Relaxed structures from a DFT study of Zn on Si's site next to interstitial Cr in Si (Fd-3m)

They can include metastable forms and reference structures, such as a clean host or a free molecule. Learned potentials proposed many of the starting structures, and made any amorphous part.

A periodic cell (CrSi255Zn, charge +1, net moment 3 μB), relaxed in DD-r2SCAN (8.5% exact exchange):
257
Lattice="-10.8755 10.8755 10.8755 10.8755 -10.8755 10.8755 10.8755 10.8755 -10.8755" pbc="T T T"
Si 9.519 9.517 -9.516
Si 10.876 8.155 -8.155
Si 8.166 10.867 -8.144
Si 9.513 6.798 -6.796
Si 10.874 5.441 -5.437
Si 8.153 8.156 -5.439
Si 8.155 13.593 -5.433
Si 4.078 4.077 -4.079
Si 9.508 4.084 -4.082
Si 14.949 4.087 -4.077
Si 6.792 6.797 -4.081
Si 12.232 6.8 -4.078
Si 9.513 9.517 -4.08
Si 6.794 12.233 -4.078
Si 4.078 14.951 -4.08
Si 5.438 2.719 -2.718
Si 10.863 2.729 -2.71
Si 2.719 5.436 -2.72
Si 8.152 5.44 -2.719
Si 13.592 5.443 -2.716
Si 5.436 8.156 -2.72
Si 10.873 8.157 -2.719
Si 8.156 10.875 -2.719
Si 5.437 13.594 -2.719
Si 2.719 16.311 -2.719
Si 4.079 1.359 -1.357
Si 14.952 1.381 -1.358
Si 1.361 4.078 -1.358
Si 6.798 4.075 -1.36
Si 12.234 4.082 -1.36
Si 4.078 6.795 -1.361
Si 9.515 6.797 -1.361
Si 6.796 9.514 -1.361
Si 4.076 12.234 -1.361
Si 0.005 -0.002 0.002
Si 5.438 -0.001 0.001
Si 10.888 -0.009 0.007
Si 2.719 2.718 0.001
Si 8.158 2.715 0.001
Si 13.581 2.721 0.013
Si 0.01 5.448 -0.003
Si 5.437 5.435 -0.001
Si 10.873 5.439 0.002
Si 2.718 8.156 -0.003
Si 8.155 8.156 -0.001
Si 5.429 10.867 -0.003
Si 2.718 13.594 -0.001
Si 8.135 13.573 0
Si 0 16.312 0.002
Si 16.399 0.086 0.053
Si 15.009 -1.304 1.345
Si 4.079 -1.359 1.362
Si 1.362 1.36 1.361
Si 6.799 1.355 1.36
Si 12.226 1.361 1.368
Si 17.747 1.435 1.399
Si -1.339 4.099 1.366
Si 4.079 4.078 1.36
Si 9.515 4.076 1.358
Si 14.954 4.082 1.36
Si 1.364 6.802 1.36
Si 6.797 6.795 1.357
Si 12.239 6.797 1.355
Si -1.361 9.518 1.36
Si 4.074 9.512 1.356
Si 9.515 9.515 1.357
Si 1.357 12.235 1.357
Si 6.782 12.221 1.357
Si 4.076 14.953 1.357
Si 1.359 17.678 1.355
Si 5.438 -2.719 2.721
Si 2.719 0 2.721
Si 8.161 -0.005 2.716
Si 13.587 -0.009 2.706
Si 0.003 2.718 2.72
Si 5.437 2.715 2.716
Si 10.869 2.721 2.725
Si 16.304 2.729 2.731
Si -2.72 5.441 2.72
Si 2.716 5.436 2.718
Si 8.156 5.437 2.716
Si 13.592 5.439 2.721
Si -0.002 8.155 2.718
Si 5.435 8.154 2.714
Si 10.885 8.159 2.709
Si 2.716 10.873 2.714
Si 8.153 10.874 2.716
Si -0.001 13.594 2.716
Si 5.436 13.591 2.716
Si -2.717 16.307 2.725
Si 2.721 16.324 2.709
Si 10.832 -2.747 2.762
Si 4.076 -4.076 4.079
Si 9.479 -4.087 4.115
Si 1.358 -1.358 4.079
Si 6.797 -1.36 4.08
Si 12.229 -1.376 4.071
Si 17.662 -1.363 4.076
Si 14.95 1.349 4.076
Si -1.355 1.363 4.086
Si 4.078 1.361 4.081
Si 9.514 1.354 4.08
Si -4.075 4.084 4.086
Si 1.36 4.078 4.08
Si 6.8 4.071 4.073
Si 12.236 4.076 4.079
Si -1.361 6.798 4.08
Si 4.079 6.797 4.075
Si 9.536 6.791 4.058
Si -4.077 9.517 4.081
Si 1.359 9.517 4.075
Si 6.795 9.512 4.07
Si -1.368 12.238 4.073
Si 4.074 12.234 4.07
Si 9.512 12.226 4.082
Si 1.353 14.974 4.058
Si 6.787 14.951 4.082
Si 5.436 -5.435 5.441
Si 10.868 -5.445 5.448
Si 16.308 -5.434 5.433
Si 2.718 -2.718 5.438
Si 13.59 -2.722 5.439
Si 0.002 0 5.442
Si 5.437 0.001 5.438
Si 10.878 -0.005 5.433
Si 16.309 -0.004 5.439
Si 2.717 2.721 5.441
Si 8.155 2.715 5.439
Si 13.593 2.716 5.436
Si -5.438 5.44 5.442
Si -0.007 5.431 5.435
Si 5.428 5.426 5.428
Si 10.878 5.437 5.438
Si 2.706 8.144 5.436
Si -2.717 8.156 5.441
Si 8.191 8.167 5.403
Si -5.438 10.875 5.438
Si -0.013 10.867 5.428
Si 5.446 10.885 5.433
Si -2.724 13.593 5.439
Si 2.729 13.63 5.403
Si 8.135 -2.718 5.459
Si 6.872 6.758 6.722
Si 1.32 12.31 6.722
Si 9.512 -6.8 6.807
Si 6.782 -4.076 6.812
Si 12.231 -4.082 6.799
Si 4.076 -1.358 6.798
Si 9.514 -1.36 6.797
Si 14.949 -1.363 6.798
Si 1.359 1.362 6.802
Si 6.794 1.359 6.8
Si 12.234 1.355 6.795
Si -1.361 4.077 6.802
Si 4.075 4.081 6.808
Si 9.521 4.071 6.794
Si -4.076 6.797 6.802
Si 1.351 6.789 6.796
Si 12.237 6.795 6.797
Si -6.796 9.514 6.798
Si -1.358 9.513 6.808
Si 4.076 9.515 6.776
Si 9.524 9.512 6.799
Si -4.079 12.233 6.8
Si 6.802 12.24 6.792
Si 5.523 8.104 8.071
Si 8.161 10.885 8.148
Si 2.665 10.961 8.071
Si 5.446 13.599 8.148
Si 10.878 -8.16 8.158
Si 8.153 -5.435 8.158
Si 5.429 -2.715 8.165
Si 10.873 -2.719 8.156
Si 2.717 0.001 8.158
Si 8.156 0.001 8.157
Si 13.593 -0.001 8.156
Si 0.003 2.724 8.162
Si 5.433 2.718 8.161
Si 10.878 2.715 8.157
Si -2.714 5.441 8.162
Si 8.166 5.426 8.165
Si 2.711 5.451 8.166
Si 0.013 8.149 8.166
Si -5.437 8.156 8.158
Si 10.88 8.154 8.159
Si -8.154 10.867 8.165
Si -2.72 10.871 8.161
Si 9.524 -9.517 9.52
Si 6.795 -6.789 9.52
Si 4.074 -4.075 9.52
Si 9.515 -4.076 9.518
Si 1.357 -1.358 9.516
Si 6.796 -1.358 9.518
Si 12.232 -1.359 9.515
Si -1.361 1.36 9.516
Si 4.074 1.359 9.52
Si 9.513 1.361 9.516
Si -4.078 4.077 9.516
Si 1.353 4.085 9.533
Si 6.786 4.081 9.519
Si 12.234 4.078 9.515
Si -6.796 6.795 9.516
Si -1.353 6.792 9.533
Si 4.133 6.811 9.461
Si 9.519 6.797 9.515
Si -9.513 9.512 9.52
Si -4.079 9.512 9.52
Si 6.818 9.515 9.518
Si 1.373 9.572 9.461
Si -1.358 12.225 9.519
Cr 3.975 9.413 9.619
Si 8.191 -8.121 10.865
Si 5.435 -5.433 10.878
Si 2.718 -2.716 10.876
Si 8.156 -2.718 10.876
Si -0.002 0.001 10.875
Si 5.436 0.001 10.877
Si 10.873 0 10.875
Si 2.715 2.718 10.879
Si 8.153 2.721 10.877
Si -5.437 5.436 10.875
Si -0.043 5.395 10.904
Si 5.428 5.451 10.883
Si 8.158 8.144 10.888
Si -8.154 8.156 10.876
Si -2.72 8.153 10.879
Zn 2.566 8.005 11.028
Si 6.797 -4.075 12.237
Si 4.078 -1.358 12.237
Si 1.356 1.358 12.238
Si 6.792 1.362 12.235
Si -1.396 4.042 12.244
Si 4.061 4.085 12.241
Si 9.513 4.078 12.234
Si -4.081 6.794 12.238
Si 6.798 6.789 12.243
Si -1.353 9.499 12.241
Si 1.256 6.694 12.338
Si 5.437 -2.718 13.597
Si 2.719 0.001 13.596
Si 8.152 0 13.592
Si -0.007 2.709 13.601
Si 5.432 2.724 13.591
Si -2.729 5.431 13.601
Si 2.69 5.395 13.637
Si 5.428 8.149 13.581
Si 4.061 6.792 14.947
Si 4.079 -4.079 14.955
Si 1.361 -1.361 14.955
Si 4.078 1.36 14.955
Si 1.35 4.042 14.99
Si 6.791 4.077 14.955
Si 2.719 -2.72 16.314
Si 0.003 -0.001 16.316
Si -2.716 2.723 16.31
Si 2.719 2.698 16.335
Si 1.361 1.345 17.687

A periodic cell (CrSi255Zn, net moment 4 μB), relaxed in DD-r2SCAN (8.5% exact exchange):
257
Lattice="-10.8755 10.8755 10.8755 10.8755 -10.8755 10.8755 10.8755 10.8755 -10.8755" pbc="T T T"
Si 9.514 9.516 -9.515
Si 10.875 8.158 -8.157
Si 9.517 6.809 -6.786
Si 9.515 12.233 -6.796
Si 10.874 5.441 -5.433
Si 8.154 8.164 -5.433
Si 8.155 13.592 -5.437
Si 9.514 4.081 -4.076
Si 6.793 6.799 -4.08
Si 12.237 6.8 -4.078
Si 9.517 9.519 -4.08
Si 6.795 12.231 -4.079
Si 4.101 14.977 -4.075
Si 5.431 2.723 -2.72
Si 10.873 2.719 -2.718
Si 16.315 2.721 -2.72
Si 8.153 5.441 -2.719
Si 13.596 5.44 -2.72
Si 5.434 8.159 -2.72
Si 10.877 8.161 -2.722
Si 8.156 10.872 -2.722
Si 5.434 13.589 -2.72
Si 4.076 1.361 -1.361
Si 9.515 1.358 -1.36
Si 6.799 4.074 -1.361
Si 12.235 4.082 -1.363
Si 4.088 6.783 -1.366
Si 9.515 6.803 -1.366
Si 6.797 9.514 -1.361
Si 4.068 12.236 -1.352
Si 9.517 12.226 -1.366
Si 1.36 14.944 -1.352
Si 6.794 14.948 -1.361
Si 4.072 17.67 -1.361
Si 1.42 9.451 -1.26
Si -0.002 0.002 0.001
Si 5.435 0.001 -0.002
Si 2.716 2.721 -0.002
Si 8.156 2.716 -0.001
Si 13.595 2.72 -0.007
Si 5.443 5.429 0.003
Si 10.875 5.446 -0.01
Si 8.156 8.156 0
Si -0.004 10.872 0.04
Si 5.44 10.873 -0.001
Si 2.717 13.593 0.012
Si 8.157 13.582 -0.013
Si 5.433 16.309 -0.006
Si 2.706 19.033 -0.013
Si 2.792 8.121 0.067
Si 12.236 1.361 1.349
Si 9.517 4.088 1.344
Si 1.36 1.36 1.361
Si 6.801 1.353 1.361
Si 17.678 1.36 1.352
Si -1.358 4.076 1.363
Si 4.079 4.073 1.361
Si 14.953 4.078 1.354
Si 1.354 6.786 1.37
Si 6.8 6.795 1.361
Si 12.235 6.803 1.352
Si -1.372 9.504 1.375
Si 4.111 9.524 1.395
Si 9.516 9.515 1.36
Si 1.363 12.239 1.379
Si 6.797 12.233 1.356
Si -1.352 14.987 1.395
Si 4.079 14.955 1.364
Si 1.357 17.673 1.356
Si 10.866 -2.719 2.723
Si 16.307 -2.716 2.717
Si 2.723 0 2.719
Si 8.156 -0.009 2.723
Si 13.602 -0.004 2.695
Si 19.029 0 2.719
Si 0 2.716 2.721
Si 5.44 2.712 2.719
Si 10.871 2.727 2.695
Si 16.321 2.721 2.71
Si -2.718 5.435 2.721
Si 2.722 5.43 2.725
Si 8.159 5.432 2.717
Si 13.596 5.446 2.71
Si 0.002 8.153 2.728
Si 5.458 8.151 2.74
Si 10.875 8.154 2.719
Si -2.723 10.878 2.728
Si 2.721 10.872 2.733
Si 8.158 10.876 2.719
Si -0.004 13.597 2.733
Si 5.436 13.588 2.718
Si -2.725 16.333 2.74
Si 2.712 16.312 2.718
Si 6.769 -1.387 4.043
Si 14.946 -4.075 4.078
Si 1.362 -1.359 4.077
Si 17.667 -1.359 4.079
Si 12.24 -1.34 4.058
Si 4.089 1.351 4.085
Si 9.535 1.365 4.058
Si 14.964 1.353 4.058
Si -4.076 4.077 4.079
Si 1.361 4.072 4.083
Si 6.8 4.071 4.078
Si 12.228 4.089 4.058
Si -1.36 6.793 4.083
Si 4.081 6.793 4.083
Si 9.516 6.792 4.079
Si -4.083 9.516 4.083
Si 1.359 9.512 4.087
Si 6.809 9.517 4.09
Si 12.232 9.516 4.079
Si -1.364 12.235 4.087
Si 4.079 12.234 4.085
Si 6.793 14.949 4.072
Si -4.083 14.957 4.083
Si 1.358 14.955 4.085
Si 4.073 17.669 4.072
Si 10.859 -5.419 5.437
Si 16.306 -5.434 5.438
Si 8.072 -2.803 5.359
Si 2.721 -2.719 5.436
Si 13.576 -2.713 5.425
Si 0.002 0 5.436
Si 5.456 -0.016 5.437
Si 10.888 0.013 5.401
Si 16.307 0 5.44
Si 2.725 2.713 5.438
Si 8.162 2.701 5.425
Si 13.651 2.777 5.395
Si 0.001 5.433 5.44
Si 5.441 5.43 5.438
Si 10.875 5.432 5.44
Si -5.424 5.452 5.434
Si -2.716 8.159 5.439
Si 2.721 8.152 5.442
Si 8.163 8.154 5.442
Si 13.591 8.156 5.439
Si -0.005 10.871 5.442
Si 5.441 10.875 5.443
Si -2.724 13.597 5.442
Si 2.706 13.581 5.441
Si 5.407 16.283 5.434
Zn 9.414 -1.462 6.611
Si 12.293 1.418 6.709
Si 9.513 -6.79 6.797
Si 14.945 -6.79 6.798
Si 6.763 -4.112 6.769
Si 12.21 -4.045 6.805
Si 4.084 -1.362 6.797
Si 14.939 -1.368 6.79
Si 6.83 1.335 6.805
Si 1.362 1.357 6.796
Si -1.36 4.074 6.799
Si 4.085 4.07 6.798
Si 9.507 4.064 6.79
Si -4.072 6.804 6.799
Si 1.36 6.792 6.799
Si 6.799 6.793 6.795
Si 12.231 6.795 6.797
Si -1.362 9.514 6.8
Si 4.08 9.514 6.799
Si 9.518 9.517 6.796
Si -4.084 12.236 6.799
Si 1.351 12.227 6.8
Si 6.8 12.238 6.798
Si 4.059 14.935 6.796
Si 8.152 -5.425 8.147
Si 13.578 -5.426 8.149
Si 5.45 -2.723 8.147
Cr 10.792 -0.083 8.09
Si 5.449 2.702 8.149
Si 10.872 -8.152 8.153
Si 10.883 -2.693 8.214
Si 2.723 -0.003 8.153
Si 8.182 0.008 8.213
Si 13.588 0.003 8.153
Si 0.002 2.715 8.156
Si 10.878 2.713 8.153
Si -2.72 5.434 8.156
Si 2.723 5.431 8.156
Si 8.159 5.434 8.155
Si 13.588 5.435 8.155
Si -5.442 8.155 8.156
Si -0.001 8.153 8.157
Si 5.44 8.153 8.157
Si 10.871 8.156 8.154
Si -2.723 10.875 8.157
Si 2.719 10.873 8.157
Si 8.161 10.877 8.154
Si 9.518 -9.513 9.515
Si 6.802 -6.79 9.512
Si 12.231 -6.793 9.514
Si 4.085 -4.073 9.512
Si 9.513 -4.069 9.523
Si 1.362 -1.357 9.515
Si 6.806 -1.362 9.523
Si 4.082 1.356 9.514
Si 1.36 4.076 9.515
Si 6.783 4.089 9.51
Si -1.362 6.794 9.516
Si 4.074 6.799 9.515
Si 9.513 6.797 9.514
Si -4.082 9.514 9.516
Si 1.358 9.515 9.515
Si 6.803 9.516 9.51
Si 12.226 9.518 9.509
Si 4.081 12.236 9.512
Si 9.451 1.421 9.616
Si 8.159 -8.153 10.872
Si 5.438 -5.437 10.873
Si 10.869 -5.44 10.875
Si 2.722 -2.716 10.872
Si 8.149 -2.726 10.886
Si 0.001 -0.001 10.877
Si 5.435 -0.006 10.875
Si 2.72 2.716 10.873
Si 8.121 2.792 10.942
Si 0 5.435 10.873
Si 5.429 5.443 10.879
Si 10.873 5.44 10.874
Si -2.722 8.154 10.874
Si 2.715 8.156 10.874
Si 8.155 8.157 10.876
Si -0.003 10.873 10.873
Si 5.445 10.876 10.865
Si 6.792 -4.083 12.242
Si 4.075 -1.358 12.238
Si 1.359 1.361 12.237
Si 6.786 1.354 12.245
Si -1.361 4.06 12.215
Si 4.072 4.079 12.236
Si -4.085 6.791 12.227
Si 1.352 6.801 12.236
Si 6.794 6.801 12.237
Si -6.816 9.515 12.215
Si -1.362 9.514 12.233
Si 4.087 9.518 12.219
Si 5.435 -2.717 13.596
Si 2.716 0 13.597
Si 0 2.723 13.594
Si 5.43 2.722 13.6
Si -2.722 5.41 13.564
Si 2.712 5.44 13.594
Si -5.466 8.154 13.563
Si -1.387 6.77 14.919
Si 4.077 -4.076 14.954
Si -1.36 1.363 14.952
Si 4.072 1.361 14.958
Si 1.351 4.09 14.961
Si -0.001 0.002 16.311
Si 5.433 0.001 16.316
Si -2.72 2.722 16.311
Si 2.712 2.725 16.313
Si 4.074 -1.36 17.674
Si 1.357 1.363 17.672
Si 2.715 0.002 19.031

A periodic cell (CrSi255Zn, charge -1, net moment 5 μB), relaxed in DD-r2SCAN (8.5% exact exchange):
257
Lattice="-10.8755 10.8755 10.8755 10.8755 -10.8755 10.8755 10.8755 10.8755 -10.8755" pbc="T T T"
Si 9.516 9.516 -9.516
Si 10.876 8.157 -8.157
Si 8.156 10.874 -8.156
Si 9.515 6.802 -6.794
Si 9.515 12.226 -6.788
Si 5.434 5.442 -5.436
Si 10.875 5.438 -5.438
Si 8.155 8.159 -5.436
Si 9.515 4.079 -4.078
Si 6.794 6.799 -4.077
Si 12.235 6.798 -4.08
Si 9.515 9.516 -4.078
Si 6.794 12.234 -4.079
Si 4.095 14.97 -4.081
Si 10.874 2.718 -2.718
Si 16.314 2.718 -2.72
Si 2.728 5.434 -2.726
Si 8.155 5.439 -2.72
Si 13.593 5.439 -2.72
Si 5.433 8.158 -2.721
Si 10.876 8.16 -2.722
Si 8.155 10.874 -2.721
Si 5.435 13.594 -2.719
Si 2.718 16.311 -2.719
Si 9.517 1.359 -1.356
Si 14.956 1.36 -1.362
Si 1.377 4.067 -1.362
Si 6.799 4.076 -1.358
Si 12.235 4.081 -1.362
Si 4.078 6.796 -1.358
Si 9.515 6.804 -1.366
Si 6.794 9.515 -1.361
Si 4.07 12.228 -1.367
Si 9.515 12.232 -1.364
Si 6.796 14.952 -1.361
Si 4.076 17.671 -1.361
Si 0 0 0
Si 5.442 -0.002 0.003
Si 10.875 0 0.005
Si 2.728 2.711 0.003
Si 8.156 2.718 0.003
Si 13.595 2.72 -0.003
Si 5.439 5.438 0
Si 10.875 5.449 -0.011
Si 2.728 8.164 0.004
Si 8.155 8.158 -0.001
Si 5.434 10.874 -0.004
Si 2.715 13.591 -0.006
Si 8.157 13.589 -0.006
Si 2.713 19.033 -0.006
Si 0.039 5.381 0.057
Si 9.519 4.095 1.343
Si 9.516 -1.359 1.368
Si 1.362 1.355 1.362
Si 6.805 1.352 1.368
Si 12.239 1.364 1.358
Si 17.675 1.36 1.357
Si -1.361 4.053 1.385
Si 4.084 4.075 1.363
Si 14.954 4.079 1.359
Si 1.377 6.8 1.371
Si 6.799 6.796 1.362
Si 12.235 6.8 1.357
Si 4.086 9.513 1.366
Si 9.515 9.516 1.359
Si 1.354 12.23 1.352
Si 6.796 12.229 1.352
Si -1.363 14.962 1.366
Si 4.075 14.951 1.353
Si 1.353 17.672 1.352
Si 5.433 -2.711 2.709
Si 10.873 -2.713 2.736
Si 16.31 -2.719 2.72
Si 2.723 -0.001 2.72
Si 8.162 -0.002 2.736
Si 13.617 -0.002 2.696
Si 0.003 2.703 2.735
Si 5.443 2.716 2.722
Si 10.873 2.742 2.696
Si 16.316 2.72 2.718
Si -2.718 5.439 2.72
Si 2.728 5.435 2.727
Si 8.156 5.435 2.72
Si 13.595 5.441 2.718
Si -0.001 8.157 2.715
Si 5.444 8.158 2.724
Si 10.874 8.156 2.72
Si 2.717 10.874 2.714
Si 8.156 10.877 2.719
Si -0.002 13.593 2.714
Si 5.435 13.586 2.709
Si -2.718 16.32 2.724
Si 2.71 16.311 2.709
Si 9.493 -4.078 4.083
Si 14.945 -4.07 4.086
Si 1.362 -1.36 4.079
Si 6.797 -1.382 4.083
Si 17.669 -1.358 4.079
Si 12.256 -1.332 4.057
Si 4.085 1.355 4.083
Si 9.543 1.381 4.057
Si 14.955 1.364 4.074
Si -4.076 4.081 4.078
Si 1.362 4.076 4.083
Si 6.805 4.07 4.086
Si 12.239 4.08 4.074
Si -1.357 6.798 4.078
Si 4.086 6.797 4.084
Si 9.517 6.794 4.079
Si -4.078 9.518 4.078
Si 1.359 9.515 4.075
Si 6.802 9.516 4.082
Si 12.225 9.516 4.088
Si -1.361 12.235 4.075
Si 4.075 12.231 4.075
Si 6.8 14.942 4.06
Si -4.079 14.962 4.084
Si 1.355 14.951 4.075
Si 4.067 17.676 4.06
Si 10.875 -5.421 5.438
Si 2.722 -2.719 5.439
Si 8.155 -2.72 5.437
Si 13.577 -2.713 5.44
Si 0.002 -0.004 5.442
Si 5.453 0 5.438
Si 16.308 0 5.438
Si 10.936 0.061 5.377
Si -2.72 2.718 5.439
Si 2.724 2.718 5.439
Si 8.162 2.702 5.44
Si 13.617 2.742 5.44
Si -5.427 5.449 5.438
Si 0 5.438 5.438
Si 5.442 5.435 5.439
Si 10.875 5.433 5.438
Si -2.716 8.16 5.437
Si 2.719 8.157 5.437
Si 8.158 8.155 5.439
Si -5.438 10.876 5.438
Si -0.005 10.871 5.435
Si 5.438 10.875 5.437
Si -2.719 13.595 5.437
Si 2.702 13.578 5.434
Si 5.38 16.256 5.399
Si 6.732 -4.143 6.71
Zn 9.622 -1.253 6.691
Si 9.52 -6.788 6.793
Si 12.23 -4.078 6.82
Si 4.087 -1.355 6.793
Si 14.945 -1.359 6.797
Si 1.362 1.359 6.798
Si 6.797 1.355 6.82
Si 12.256 1.381 6.77
Si -1.36 4.079 6.797
Si 4.072 4.087 6.801
Si 9.516 4.07 6.797
Si -4.071 6.804 6.798
Si 1.356 6.802 6.798
Si 6.799 6.795 6.799
Si 12.234 6.794 6.796
Si -6.797 9.516 6.797
Si -1.36 9.516 6.798
Si 4.078 9.516 6.797
Si 9.516 9.516 6.797
Si -4.074 12.232 6.798
Si 1.35 12.226 6.798
Si 6.798 12.236 6.795
Si -6.789 14.948 6.801
Si 4.053 14.929 6.799
Cr 8.195 -2.68 8.118
Si 5.433 2.729 8.149
Si 10.874 -8.153 8.157
Si 8.157 -5.436 8.156
Si 5.439 -2.718 8.156
Si 10.876 -2.72 8.158
Si 2.722 -0.001 8.157
Si 8.155 0.001 8.158
Si 13.577 -0.002 8.151
Si 0.001 2.719 8.157
Si 10.873 2.702 8.151
Si -2.718 5.439 8.158
Si 2.713 5.444 8.156
Si 8.158 5.433 8.155
Si -5.437 8.158 8.158
Si -0.002 8.159 8.158
Si 5.438 8.155 8.156
Si 10.874 8.155 8.155
Si -8.157 10.877 8.157
Si -2.717 10.874 8.158
Si 2.718 10.874 8.157
Si 8.16 10.877 8.153
Si -5.432 13.589 8.156
Si 9.518 -9.515 9.515
Si 6.798 -6.792 9.515
Si 4.083 -4.077 9.515
Si 1.36 -1.357 9.515
Si 12.23 -1.382 9.516
Si 4.067 1.378 9.513
Si 9.493 1.355 9.516
Si 1.353 4.086 9.517
Si 6.795 4.078 9.518
Si 12.227 4.07 9.508
Si -1.361 6.799 9.519
Si 4.076 6.799 9.517
Si 9.514 6.795 9.514
Si -4.077 9.515 9.519
Si 1.359 9.517 9.519
Si 6.804 9.516 9.509
Si 12.231 9.516 9.511
Si -6.79 12.229 9.517
Si 9.603 -4.143 9.581
Si 6.732 -1.272 9.581
Si 8.158 -8.157 10.874
Si 5.437 -5.438 10.876
Si 2.718 -2.717 10.874
Si 8.157 -2.718 10.874
Si -0.001 0.001 10.875
Si 5.38 0.039 10.933
Si 10.875 0 10.859
Si 2.71 2.729 10.878
Si 8.164 2.729 10.88
Si -5.438 5.438 10.874
Si -0.002 5.442 10.879
Si 5.438 5.439 10.875
Si 10.874 5.435 10.871
Si -2.717 8.158 10.88
Si 2.718 8.157 10.878
Si 8.157 8.155 10.875
Si 5.449 10.875 10.864
Si 6.798 -4.077 12.23
Si 9.52 -1.355 12.226
Si 1.355 1.363 12.238
Si 6.8 1.378 12.246
Si -1.363 4.072 12.227
Si 4.075 4.085 12.238
Si -4.08 6.796 12.235
Si 1.352 6.805 12.243
Si 6.796 6.799 12.237
Si -6.804 9.513 12.227
Si 4.095 9.519 12.218
Si 4.053 -1.361 12.26
Si 5.439 -2.717 13.595
Si 2.702 0.004 13.611
Si 8.156 -0.001 13.591
Si -0.002 2.724 13.596
Si 5.435 2.729 13.603
Si -2.712 5.434 13.585
Si 2.715 5.443 13.598
Si 4.08 -4.076 14.953
Si -1.361 1.362 14.954
Si 4.075 1.363 14.958
Si 1.354 4.086 14.959
Si 2.718 -2.719 16.315
Si -0.005 0.003 16.318
Si -2.719 2.723 16.314
Si 2.717 2.724 16.315
Si 1.359 1.363 17.674
